With PET-OMAD-S (machine-learned potential), we obtain for IrLaGe [P6_3/mmc, no. 194] a lowest optical-branch frequency at the BZ center (negative for an imaginary mode) of 28.63 cm-1.

With rVV10, we obtain for VNb3Te8 [R-3m, no. 166] (remark: not the ground state) a lowest optical-branch frequency at the BZ center (negative for an imaginary mode) of 28.01 cm-1.